Simulation summary

BEEF-vdW on rescaled rev-vdW-DF2 geometries run on Sc substituting for one Mo atom 4.0 Å beneath the stepped Mo(321) surface (remark: the same calculation in rev-vdW-DF2 missed its lab check on pure metals) finished: substitution energy (Sc taken from solid Sc, Mo returned to solid Mo) = -0.14 eV